Computed values

When TiO2 (P42/mnm) is measured, the density is 4260 kg/m³, or 4.26 g/cm³ (rutile, 298 K) and the cohesive energy is 6.6 eV per atom (rutile). With r²SCAN+rVV10, we obtain for rutile TiO2 (space group P42/mnm, no. 136) a density ρ of 4.28 g/cm^3 and a crystal binding energy relative to isolated atoms of 6.91 eV/atom. With r2SCAN meta-GGA, we obtain for Na4Zr3O8 (space group P4132) a density ρ of 4.08 g/cm^3, a decomposition energy ΔEd (compound minus competing phases) of 44 meV atom⁻¹ and a crystal binding energy relative to isolated atoms of 5.89 eV/atom.